{"compound": "vanadium nickel silicide V3Ni2Si", "space_group": "Fd-3m", "system": "double counting: fixed, bands: pbesol, kelvin: 600", "method": "PBEsol+DMFT at 600 K with a fixed double counting, paramagnetic", "charge gap of the paramagnetic DMFT solution [eV]": 0.0, "DFT+DMFT mass enhancement factor": 1.69, "Sommerfeld constant per formula unit calculated within DMFT [mJ/(mol K²)]": 45.1, "maximum persistent local magnetic moment along one axis in the paramagnetic state (DMFT) [Bohr magnetons]": 0.76, "maximum root-mean-square z component of the instantaneous local moment in DMFT [Bohr magnetons]": 2.06}
{"compound": "cobalt nickel hydride Co6Ni6H5", "space_group": "P-3m1", "system": "double counting: fixed, bands: r2scan, kelvin: 600", "method": "r2SCAN+DMFT at 600 K with a fixed double counting, paramagnetic", "charge gap of the paramagnetic DMFT solution [eV]": 0.0, "maximum persistent local magnetic moment along one axis in the paramagnetic state (DMFT) [Bohr magnetons]": 0.71, "maximum root-mean-square z component of the instantaneous local moment in DMFT [Bohr magnetons]": 1.59}
{"compound": "iron cobalt silicide FeCoSi", "space_group": "Pnma", "method": "PBEsol+DMFT at 600 K with a fixed double counting, paramagnetic", "charge gap of the paramagnetic DMFT solution [eV]": 0.0, "DFT+DMFT mass enhancement factor": 2.10, "Sommerfeld constant per formula unit calculated within DMFT [mJ/(mol K²)]": 26.5, "maximum root-mean-square z component of the instantaneous local moment in DMFT [Bohr magnetons]": 1.95, "maximum persistent local magnetic moment along one axis in the paramagnetic state (DMFT) [Bohr magnetons]": 1.02}
{"compound": "manganese vanadium nitride MnV11N6", "space_group": "Cm", "system": "double counting: following, bands: pbesol, kelvin: 600", "method": "PBEsol+DMFT at 600 K, paramagnetic", "charge gap of the paramagnetic DMFT solution [eV]": 0.0, "long-lived local magnetic moment (DMFT) [Bohr magnetons]": 1.88, "instantaneous local moment (DFT+DMFT) [Bohr magnetons]": 2.67}
{"compound": "Sc4Co2Pd5Sn4", "space_group": "P-42m", "system": "double counting: fixed, bands: r2scan, kelvin: 600", "method": "r2SCAN+DMFT at 600 K with a fixed double counting, paramagnetic", "charge gap of the paramagnetic DMFT solution [eV]": 0.0, "maximum persistent local magnetic moment along one axis in the paramagnetic state (DMFT) [Bohr magnetons]": 1.10, "maximum root-mean-square z component of the instantaneous local moment in DMFT [Bohr magnetons]": 1.59}
{"compound": "cobalt nickel germanide Co2Ni4Ge3", "space_group": "Pnma", "system": "double counting: fixed, bands: pbesol, kelvin: 600", "method": "PBEsol+DMFT at 600 K with a fixed double counting, paramagnetic", "charge gap of the paramagnetic DMFT solution [eV]": 0.0, "DFT+DMFT mass enhancement factor": 1.58, "Sommerfeld constant per formula unit calculated within DMFT [mJ/(mol K²)]": 21.8, "maximum persistent local magnetic moment along one axis in the paramagnetic state (DMFT) [Bohr magnetons]": 0.37, "maximum root-mean-square z component of the instantaneous local moment in DMFT [Bohr magnetons]": 1.45}
{"compound": "Nb-Mn-Al compound Nb2Mn3Al", "space_group": "P6_3/mmc", "system": "double counting: fixed, bands: r2scan, kelvin: 600", "method": "r2SCAN+DMFT at 600 K with a fixed double counting, paramagnetic", "charge gap of the paramagnetic DMFT solution [eV]": 0.0, "maximum persistent local magnetic moment along one axis in the paramagnetic state (DMFT) [Bohr magnetons]": 0.95, "maximum root-mean-square z component of the instantaneous local moment in DMFT [Bohr magnetons]": 2.21}
{"compound": "molybdenum chromium aluminum germanide Mo2CrAl3Ge3", "space_group": "Fdd2", "system": "double counting: fixed, bands: pbesol, kelvin: 600", "method": "PBEsol+DMFT at 600 K with a fixed double counting, paramagnetic", "charge gap of the paramagnetic DMFT solution [eV]": 0.0, "maximum persistent local magnetic moment along one axis in the paramagnetic state (DMFT) [Bohr magnetons]": 1.86, "maximum root-mean-square z component of the instantaneous local moment in DMFT [Bohr magnetons]": 2.64}